Calculations on Ba2SiTe4 (space group P21/m) with GW (G0W0@r2SCAN) yield a computed largest energy gap near the Fermi level of 2.194 eV and a computed HOMO-LUMO energy gap ΔEHL of 2.194 eV.

With MACE-MPA-0+D3(BJ) (machine-learned potential), we obtain for antimony substituting for selenium (3-fold site) in Ga₂Se₃ (space group I4₁md) (1 in 24) a ΔE_sub of 1.7 eV.